Formula & Space group & Case & Theory & Remark & Result \\
\hline
RuAl & Pm$\bar{3}$m & nitrogen atoms inserted at random interstitial positions, defect-to-lattice-site ratio 6.1:100, frozen ions, orientationally averaged & PBEsol + Kubo-Greenwood & not checked against measurements & residual resistivity ρ$_{0}$ 28.6 μΩ-cm; residual resistivity per unit defect concentration 4.7 μΩ cm per % of sites \\
interstitial F in amorphous InGaZnO4 (cooled at 3 K/ps) & - & charge -1, as a fluoride ion, with F bonded to Zn at 1.96 Å, Zn at 2.02 Å, Ga at 2.28 Å & r2SCAN meta-GGA & a learned potential made the glass & wavenumber of the highest harmonic normal mode of the defect in a frozen host 462 cm⁻¹; net Bader charge of that fluorine atom -0.80 e \\